With rSCAN, we obtain for ScInAl2N4 (P-4m2) (-1.2% biaxial strain in the (100) plane) a calculated band-gap energy of 2.4 eV. Calculations on Al1 In1 Se3 (R3c) with B3LYP yield a calculated band-gap energy of 1.3 eV. Calculations on B1 Cu2 Ga1 S4 (I-4) (+3% uniaxial strain parallel to [100]) with LC-ωPBE yield a calculated band-gap energy of 7.7 eV. With DFT-LDA, we obtain for SrAl2S4 (Cccm) (on the lattice of SrAl2Se4) a calculated band-gap energy of 3.2 eV. Calculations on Mo4CuAl3 (P3m1) (on the lattice of Ti4CuAl3) with HSE yield a calculated band-gap energy of 0.0 eV. Calculations on Ag7 Pt1 (Fm-3m) with HSE yield a calculated band-gap energy of 0.0 eV. Calculations on K3 O6 Rb1 S1 Se1 (P3m1) with HSE yield a calculated band-gap energy of 5.7 eV. With r2SCAN+D3(BJ), we obtain for β-titanium tribromide (at 3 GPa) a calculated band-gap energy of 0.0 eV. Calculations on B2 Ba2 Mg1 S6 (C2/m) with RS-DDH yield a calculated band-gap energy of 3.2 eV. Calculations on As6 Cd1 Ge3 Mg1 Zn1 (P1) with r²SCAN yield a calculated band-gap energy of 0.0 eV. Calculations on Ag4 Pt5 (I4/mmm) with HSE yield a calculated band-gap energy of 0.0 eV. Calculations on Cu1 In1 N1 O1 (Pmc21) with r²SCAN yield a calculated band-gap energy of 0.0 eV. With HSE, we obtain for Hg1 Pb1 S2 (Pmc21) (in the CdHgS2 lattice) a calculated band-gap energy of 1.4 eV. Calculations on HgZn3SeTe3 (R3m) (at 2 GPa) with PBEsol+U yield a calculated band-gap energy of 0.0 eV. Calculations on GaNbO4 (C2/m) with r²SCAN yield a calculated band-gap energy of 4.0 eV. Calculations on Al3 As5 B1 In1 (R3m) with HSE12 yield a calculated band-gap energy of 0.5 eV.